First-principles data

Q: What does r²SCAN give for Ba3Pt4Ge4 (barium platinum germanide) (Immm, orthorhombic)?
A: The interband contribution to ε_2 at 3 eV is 7.3 and the interband contribution to ε_2 at 5 eV is 6.9.